According to r²SCAN, tetragonal Sr2MgGa3Ge4 (P-4m2, #115) has a wavelength (dip in reflectance) of 650 nm and a reflectance (dip in reflectance) of 48 %.
According to r²SCAN, LaRhTe (P63/mmc) has an electrons per atom (filled shells, Te 5s) of 1.5, a band centre from the Fermi level (filled shells, Te 5s) of -12.59 eV, an electrons per atom (filled shells, Te 5p) of 4.2 and a band centre from the Fermi level (filled shells, Te 5p) of -4.50 eV.